DFT results

r²SCAN run on potassium dichloroiodate (R-3m) finished: formation energy = -1.20 eV/atom
r²SCAN+rVV10 run on Heusler SnTiFe2 finished: formation energy = -0.14 eV/atom